Simulation summary

| Formula | Space group | System | Method | Remark | Result |
|---|---|---|---|---|---|
| Rh(111) with 6.0 Cl per nm² on its terrace | - | etch step *RhCl + *Cl → RhCl2(g) (the Rh is an adatom, and takes Cl from the terrace), 0.99 nm² cell | r2SCAN+rVV10 | not checked against measurements; another form of the site takes a further ligand with no barrier; other bonds change too; r2SCAN+rVV10's magnetism here may be an artefact; the open-shell product is less sure | overall barrier height with desorption, max(Ej − Ei) for state j after state i 4.01 eV |
| first intermediate on the reaction path for Si–O cleavage by HF2⁻(aq) in SiO2 modeled as the Si(OSiH3)3-OH cluster | - | 3 further explicit waters, etchant at 1 mol/L, associative path; at this point: adduct | ωB97M-V/SMD//B3LYP-D4 | - | Wiberg bond index (WBI) for the Si-O bond to the departing group 0.68; partial charge on the central Si from IAO population analysis 1.89 e; partial charge on the leaving oxygen from intrinsic atomic orbital analysis -0.87 e; Wiberg bond index of the newly formed Si–F bond 0.45 |
| clean Cu(111) surface versus an a-SiO2 surface with 4.1 OH groups per nm² | - | initial uptake of isopropoxodimethylaluminium after the inhibitor (dimethylamino)trimethylsilane (100 Pa; a layer with a one-molecule gap in each cell wherever it stays), under 10 Pa of precursor | transition-state theory on rev-vdW-DF2//r2SCAN+rVV10 (no better than guessing on published processes) | this method missed its lab check on sticking probabilities; first steps on ideal surfaces, not a film's selectivity; one patch of a glass that a learned potential made; the reference surface relaxed to a lower form; the slab has a lower form; this approach missed its lab check on selectivity; uptake on Cu(111) may be too high; uptake on SiO2 is rough | log10 of the uptake selectivity for Cu(111) over SiO2 (ratio of rates) at 150 °C 1.0 |
| indium zinc oxide (amorphous, 1 In per 5 Zn) | - | Zn atom (bonded to 4 O; 3.21 Å from the defect) at an O vacancy (charge +2; the missing O was bonded to 4 Zn; nearest metals Zn at 1.7 Å, Zn at 2.1 Å, Zn at 2.9 Å, Zn at 2.9 Å and Zn at 3.0 Å) | DFT (r2SCAN) | not checked against measurements; a learned potential made the glass; without the cell's charged background, about 0.2 eV higher per unit of positive charge; with the core hole its sign may differ | Zn 1s binding energy shift in the initial-state approximation, relative to the Zn mean in the pristine film 0.19 eV; defect-induced initial-state shift in the Zn 1s binding energy of the same atom 0.17 eV |
| the gas-phase dissociation MgF → Mg + F | - | - | ωB97M-V//ωB97X-D3(BJ) | not checked against measurements | 0 K bond dissociation energy 4.26 eV |
| NH3* → NH2* + H* on Mo(110) already carrying 2.9 × 10¹⁴ (CH3)3CN/cm² | - | in-plane cell area 1.75 nm² | rev-vdW-DF2 | this method missed its lab check on clean surfaces' barriers; the clean surface's cell may differ in width | TS energy shift, covered minus clean surface, gas-referenced 0.20 eV |
| amorphous Si2N2O | - | reaction Si-O + HCl → Si-Cl + H-O of one molecule with one Si-O bond, at one 1.6 Å bond picked as typical, with the attacked Si bonded to 3 O and 1 N, and the leaving O to 2 Si at an angle of 145° to the bond | r2SCAN+rVV10 | a learned potential made the glass; other bonds change too; the attacked bond doesn't fully break | zero-point energy correction to the transition-state energy relative to the free gas and the empty glass 0.15 eV; ΔE_ZPE for the reaction (starting from the free gas and the empty glass) 0.16 eV |
| Si-O bond scission in Si(OH)3-OTi(OH)3 (Ti silicate cluster model) by aqueous F⁻ | - | 3 additional explicit water molecules, 1 M etchant, associative mechanism | ωB97M-V/C-PCM//B3LYP-D4 | this method missed its lab check; the metal has fewer neighbors than in many solids, so may react far more easily than its film; the metal may hold too few waters; forms with a further bridge, which can be much lower, were left out | Gibbs energy of activation at 25 °C taken as the largest increase from the reactants or any preceding minimum 42.3 kJ mol⁻¹; log10(k_Eyring/s⁻¹) per bond at 25 °C with 1 mol/L etchant 5.4 |
| reduced-density amorphous InGaZnO4 (ρ = 4.75 g cm⁻³) | - | O vacancy (charge +1; the missing O was bonded to 1 In, 1 Ga and 1 Zn; nearest metals In at 1.7 Å, Zn at 1.9 Å, Ga at 2.7 Å, Zn at 2.9 Å and Zn at 3.6 Å) | DFT (r2SCAN) | not checked against measurements; a learned potential made the glass; this form is never the stable one in HSE06 | rms EPR linewidth ΔB_rms (whole pattern, In, Ga and H hyperfine structure) 218.4 mT; residual In, Ga and H hyperfine-induced ESR width without the dominant nucleus (SD of the full spectrum about its centre) 19.0 mT; effective fraction of the ~170-atom cell over which the spin is delocalised (participation ratio) 0.048 |
| fluorite-type cobalt disilicide | Fm-3m | migration of the Al_Co–V_Co pair, path: the lowest for long-range travel | DFT (r2SCAN) | not checked against measurements | activation energy for migration 3.00 eV |
| gas-phase reaction Ta(NEtMe)5 → TaH(NEtMe)4 + MeN=CHMe | - | - | PBE0-D3(BJ) | not checked against measurements | Δ‡H at 298 K (one step) 159.8 kJ mol⁻¹; ΔS^‡ for one step at 298 K, 1 bar -12 J/(mol K) |
| amorphous TiO2 surface bearing 4.1 OH groups per nm² | - | MoO2Cl2 adsorbed on a full inhibitor layer of aniline (bound by aniline + OH* → C6H6N* + H2O; 2.7 per nm²), less one molecule per cell,, surface cell area 1.46 nm², p = 10 Pa | transition-state theory on rev-vdW-DF2//r2SCAN+rVV10 | not checked against measurements; one patch of a glass that a learned potential made; with estimated vibrations | log10 of the equilibrium site occupancy (fraction of sites) by the intact molecule at 400 °C, neglecting reactions -4.9 |